Calculated properties

compound; symmetry; functional; direction-averaged hole mass [m0]
Sr3SnS4; Pm-3m; r²SCAN+rVV10, averaged at 300 K; 0.08